DFT results

| compound | system | functional | remark | result |
|---|---|---|---|---|
| alpha-aluminum oxide | lanthanum-fluorine pair (LaAl–FO), charge 0, spin 1/2, about C1 symmetry, nucleus: Al with 5 O at 1.81 to 2.03 Å, with the most spin | r²SCAN on HSE06 geometries | this charge is never the stable one | ²⁷Al nuclear quadrupole coupling constant (NQCC) -11.1 MHz; ∫(ρ↑ − ρ↓) dV over the atom's Voronoi cell 0.327 electrons |
| aluminum nitride | titanium-beryllium pair (TiAl–BeAl), charge +1, spin 1/2, about Cs symmetry, nucleus: Al with 4 N at 1.89 to 1.90 Å, 2.84 Å from the atom with the most spin | HSE | - | ²⁷Al nuclear quadrupole coupling constant (NQCC) 1.43 MHz; electric field gradient asymmetry parameter 0.11; ∫(ρ↑ − ρ↓) dV over the atom's Voronoi cell -0.003 electrons; site-projected net spin of s character (PAW sphere) 0.001 electrons; p-projected spin magnetization within the atom's PAW sphere -0.002 electrons; Nd↑ − Nd↓ in the atom's PAW sphere -0.001 electrons |